Computed values

Calculations on Mg9V2O12 (C2/m) with r²SCAN yield a shear modulus of 123 GPa and a Young's modulus of 295 GPa.

Calculations on ThAl$_3$ (P6$_3$/mmc) with r²SCAN yield a shear modulus of 46 GPa and a Young's modulus of 118 GPa.

Calculations on KNaSrTaO4F (P21/c) with r²SCAN yield a shear modulus of 23 GPa and a Young's modulus of 59 GPa.

With r²SCAN, we obtain for MgSnS$_2$ (Pnma) a shear modulus of 19 GPa and a Young's modulus of 48 GPa.

Calculations on Li$_5$Tl$_4$Ag$_4$Zn$_2$In$_5$S$_{20}$ (I$\bar{4}$) with r2SCAN+rVV10 yield a shear modulus of 16 GPa and a Young's modulus of 43 GPa.

With r²SCAN, we obtain for SrCe$_2$O$_4$ (P6$_3$/mmc) a shear modulus of 38 GPa and a Young's modulus of 100 GPa.

Calculations on ordered Ge$_{0.6}$Si$_{0.4}$ (P4$_1$2$_1$2) with r2SCAN+rVV10 yield a shear modulus of 54 GPa and a Young's modulus of 132 GPa.

Calculations on Ti4NiCd2 (I4/mmm) with r²SCAN yield a shear modulus of 49 GPa and a Young's modulus of 126 GPa.

With r²SCAN, we obtain for Ta$_9$S$_5$ (Aem2) a shear modulus of 76 GPa and a Young's modulus of 194 GPa.

Calculations on MgNiO2 (C2/m) with r2SCAN+U yield a shear modulus of 122 GPa and a Young's modulus of 301 GPa.

Calculations on Ba$_2$PdTiO$_6$ (Fm$\bar{3}$m) with r2SCAN+rVV10 yield a shear modulus of 105 GPa and a Young's modulus of 262 GPa.

Calculations on LiPt$_2$Cu$_3$ (Pmmm) with r²SCAN yield a shear modulus of 58 GPa and a Young's modulus of 155 GPa.